Calculated properties

* Al2Mo3Nb3 (R32, #155): r2SCAN meta-GGA elongation of the Wulff shape 1, degree of flatness of the equilibrium particle shape 1, weighted surface energy γ̄ (Wulff shape) 2.55 J/m2, E_form (5 nm NP) 0.061 eV/atom, ECS sphericity 0.98
* Bi2CuO4 (P4/ncc): r2SCAN meta-GGA elongation of the Wulff shape 1, degree of flatness of the equilibrium particle shape 1.37, weighted surface energy γ̄ (Wulff shape) 0.601 J/m2, E_form (5 nm NP) -1.087 eV/atom